Simulation summary

Ga-site vacancy close to the SiO$_2$/GaN(1-100) interface, d = 1.5 Å from interface 2 into GaN, NN: 4 N by DFT-HSE06 (remark: one site in one model; not converged with the cell's size; this method missed its lab check) → transition level above valence band of GaN (-2/-3) 2.67 eV, transition level below conduction band of GaN (-2/-3) 0.54 eV, transition level above valence band of amorphous SiO2 (-2/-3) 3.94 eV, transition level below conduction band of amorphous SiO2 (-2/-3) 3.53 eV